Calculated properties

crystal, space group, functional, result
orthorhombic InGa4, "Fmmm, orthorhombic", DFT (r2SCAN), states at the Fermi level per eV per atom of its element (In 5s) 0.11; states at the Fermi level per eV per atom of its element (In 5p) 0.24; states at the Fermi level per eV per atom of its element (Ga 4s) 0.10; states at the Fermi level per eV per atom of its element (Ga 4p) 0.23
orthorhombic Hf3Co6P5, "Pmmn, orthorhombic", DFT (r2SCAN), states at the Fermi level per eV per atom of its element (Hf 5d) 0.44; states at the Fermi level per eV per atom of its element (Co 3d) 0.65; states at the Fermi level per eV per atom of its element (P 3p) 0.16
orthorhombic Au2Zn, "Cmcm, orthorhombic", DFT (r2SCAN), states at the Fermi level per eV per atom of its element (Au 5d) 0.060; states at the Fermi level per eV per atom of its element (Zn 3d) 0.005
hexagonal Ba2CuZnSn2, "P-6m2, hexagonal", DFT (r2SCAN), states at the Fermi level per eV per atom of its element (Ba 5d) 0.23; states at the Fermi level per eV per atom of its element (Cu 3d) 0.14; states at the Fermi level per eV per atom of its element (Zn 3d) 0.010; states at the Fermi level per eV per atom of its element (Sn 5s) 0.012; states at the Fermi level per eV per atom of its element (Sn 5p) 0.69
tetragonal Sc3Au2Ga, "P4/mmm, tetragonal", DFT (r2SCAN), states at the Fermi level per eV per atom of its element (Sc 3d) 0.76; states at the Fermi level per eV per atom of its element (Au 5d) 0.093; states at the Fermi level per eV per atom of its element (Ga 4s) 0.026; states at the Fermi level per eV per atom of its element (Ga 4p) 0.19
monoclinic Ca2Rh2Sn, "C2/c, monoclinic", DFT (r2SCAN), states at the Fermi level per eV per atom of its element (Ca 3d) 0.15; states at the Fermi level per eV per atom of its element (Rh 4d) 0.48; states at the Fermi level per eV per atom of its element (Sn 5s) 0.044; states at the Fermi level per eV per atom of its element (Sn 5p) 0.48
orthorhombic La4Cu3Al, "Pmm2, orthorhombic", DFT (r2SCAN), states at the Fermi level per eV per atom of its element (La 5d) 1.21; states at the Fermi level per eV per atom of its element (La 4f) 0.12; states at the Fermi level per eV per atom of its element (Cu 3d) 0.083; states at the Fermi level per eV per atom of its element (Al 3p) 0.68
orthorhombic Y2Au3Sn, "Pmm2, orthorhombic", DFT (r2SCAN), states at the Fermi level per eV per atom of its element (Y 4d) 0.73; states at the Fermi level per eV per atom of its element (Au 5d) 0.055; states at the Fermi level per eV per atom of its element (Sn 5s) 0.028; states at the Fermi level per eV per atom of its element (Sn 5p) 0.29
orthorhombic Sc2CoRhGa4, "Amm2, orthorhombic", DFT (r2SCAN), states at the Fermi level per eV per atom of its element (Sc 3d) 0.72; states at the Fermi level per eV per atom of its element (Co 3d) 1.04; states at the Fermi level per eV per atom of its element (Rh 4d) 0.39; states at the Fermi level per eV per atom of its element (Ga 4s) 0.034; states at the Fermi level per eV per atom of its element (Ga 4p) 0.31
orthorhombic YTiGe4, "Amm2, orthorhombic", DFT (r2SCAN), states at the Fermi level per eV per atom of its element (Y 4d) 0.42; states at the Fermi level per eV per atom of its element (Ti 3d) 0.60; states at the Fermi level per eV per atom of its element (Ge 4s) 0.016; states at the Fermi level per eV per atom of its element (Ge 4p) 0.17
tetragonal Sr5Au4Ge, "P4/mmm, tetragonal", DFT (r2SCAN), states at the Fermi level per eV per atom of its element (Sr 4d) 0.70; states at the Fermi level per eV per atom of its element (Au 5d) 0.044; states at the Fermi level per eV per atom of its element (Ge 4s) 0.031; states at the Fermi level per eV per atom of its element (Ge 4p) 0.46
tetragonal SrPt2Cd4, "P4_2/mnm, tetragonal", DFT (r2SCAN), states at the Fermi level per eV per atom of its element (Sr 4d) 0.33; states at the Fermi level per eV per atom of its element (Pt 5d) 0.17; states at the Fermi level per eV per atom of its element (Cd 4d) 0.006
trigonal Zr3MoRh2, "P-3m1, trigonal", DFT (r2SCAN), states at the Fermi level per eV per atom of its element (Zr 4d) 0.47; states at the Fermi level per eV per atom of its element (Mo 4d) 0.42; states at the Fermi level per eV per atom of its element (Rh 4d) 0.57
FeNi4Ir2, C2/m, DFT (r2SCAN), states at the Fermi level per eV per atom of its element (Fe 3d) 0.58; states at the Fermi level per eV per atom of its element (Ni 3d) 0.89; states at the Fermi level per eV per atom of its element (Ir 5d) 0.85
hexagonal Sc2NbZn6, "P6/mmm, hexagonal", DFT (r2SCAN), states at the Fermi level per eV per atom of its element (Sc 3d) 1.13; states at the Fermi level per eV per atom of its element (Nb 4d) 0.98; states at the Fermi level per eV per atom of its element (Zn 3d) 0.018
YGa2Al, Cmcm, DFT (r2SCAN), states at the Fermi level per eV per atom of its element (Y 4d) 0.39; states at the Fermi level per eV per atom of its element (Ga 4s) 0.031; states at the Fermi level per eV per atom of its element (Ga 4p) 0.12; states at the Fermi level per eV per atom of its element (Al 3p) 0.086